Task: estimate the r2SCAN-D4//PBE0-D3(BJ) result for the gas-phase reaction Si(nPr)Cl3 + NH3 → Si(nPr)Cl2(NH2) + HCl.
Answer: ΔH_298K for the reaction 29.4 kJ mol⁻¹

Q: What does r2SCAN-D4//ωB97X-D3(BJ) give for the gas-phase reaction MoOF4 + Si(NH2)(OSiH3)3 → Mo(OSi(OSiH3)3)(NH2)F4 (second reactant: a molecular model of an amino group on oxide; surface modeled: silicon oxynitride) (remark: not checked against measurements)?
A: The 298 K reaction enthalpy is -32.0 kJ mol⁻¹.

Q: What does PBE0-D3(BJ) give for the gas-phase reaction TaCl4(NEt2) → TaCl4(NHEt) + C2H4 (remark: not checked against measurements)?
A: The ΔH_298K for the reaction is 95.8 kJ mol⁻¹ and the entropy of reaction at 298 K and 1 bar is 173 J/(mol K).

Q: What does PW6B95-D3(BJ)//ωB97X-D3(BJ) give for the gas-phase oxidative addition Ru(CH3)Cp(CO) + SiH2Cl2 → RuH(SiHCl2)(CH3)Cp(CO) (remark: the same calculation in ωB97M-V missed its lab check on transition metals' reaction enthalpies; the bond is only partly broken in the product)?
A: The 298 K reaction enthalpy is -170.9 kJ mol⁻¹.

Q: What does ωB97M(2)//PBE0-D3(BJ) give for the gas-phase reaction CuO → Cu + O (remark: not checked against measurements)?
A: The ΔH_298K of reaction is 283.6 kJ mol⁻¹.

Q: What does PBE0-D3(BJ) give for the gas-phase reaction InCl2(NEtMe) → InCl2(NHMe) + C2H4 (remark: not checked against measurements)?
A: The ΔH_298K for the reaction is 95.2 kJ mol⁻¹ and the entropy of reaction at 298 K and 1 bar is 169 J/(mol K).

Q: What does RPBE//PBE0-D3(BJ) give for the gas-phase reaction Sc(MeCp)3 → ScH(MeCp)2 + cyclo[C(CH2)CHCHCHCH] (remark: not checked against measurements)?
A: The ΔH_298K of reaction is 142.2 kJ mol⁻¹.

Q: What does PBE0-D3(BJ)//ωB97X-D3(BJ) give for the gas-phase silylation Pt(CH3)3Cp + Si2H6 → Pt(SiH3)(CH3)2Cp + SiH3CH3 (remark: not checked against measurements)?
A: The 298 K reaction enthalpy is -115.4 kJ mol⁻¹.